PET-OMat-S (machine-learned potential) run on MnP-type molybdenum monoarsenide, (001) face, 6.4 Å thick layer finished: surface energy γ = 1.6 J m⁻²
DFT (PBE) run on ordered AlP0.5As0.5 in Pmn2_1, No. 31, (110) face, 13.6 Å thick layer (remark: doubtful: it includes the strain energy of another functional's geometry) finished: surface energy γ = 0.8 J m⁻²
r2SCAN meta-GGA run on ZrTi2N3 in P-3m1, No. 164, (10-10) face, 8.0 Å thick layer finished: surface energy γ = 2.7 J m⁻²
r2SCAN meta-GGA run on rock-salt GeC in Fm-3m, (001) surface, 10.9 Å film (remark: doubtful: it includes the strain energy of another functional's geometry) finished: surface energy γ = 0.8 J m⁻²